Formula, Case, Theory, Remark, Result
"aluminum contact on silicon, Al(001) on Si(001), with interstitial fluorine at the interface", 0.42 x 10^14 cm^-2, r2SCAN, another sort of site lies lower; the contact is strongly strained; an idealized interface; this method failed its lab check, E_seg (from bulk Si) -1.95 eV; E_seg (from bulk Al) -1.66 eV
trigonal Ge2Sb2Te5 (0001) on a t-ZrO2 (101) substrate, -, r2SCAN+rVV10 with HSE06 band edges, -, barrier height for holes going from Ge2Sb2Te5 to ZrO2 3.55 eV; barrier height for electrons going from ZrO2 to Ge2Sb2Te5 -1.81 eV